When orthorhombic Tm2Pt (space group Pnma) is calculated with r²SCAN, the shear modulus of elasticity is 27.7 GPa, the Young's modulus E is 74.6 GPa, the Poisson ratio (ν) is 0.35, the volumetric mass density is 12.5 g/cm3, the K is 81.8 GPa and the AU is 0.41.